Calculated properties

* ScIrF6 [R-3]: r2SCAN theoretical least direct gap with spin-orbit coupling 2.36 eV
* Ag2Cl6IrK [No. 148]: r²SCAN+rVV10 shifted to the HSE06 gap refractive index at 589 nm (across c) 1.93, refractive index at 589 nm (along c) 1.85
* rock-salt thulium monobismuthide: r²SCAN+rVV10 mean Bader charge (Tm) 1.64 e, mean Bader charge (Bi) -1.64 e
* Li3NiIn2O6 [C2/m]: HSE06 sizes of the largest moments within atomic spheres (Ni) 0.89 μB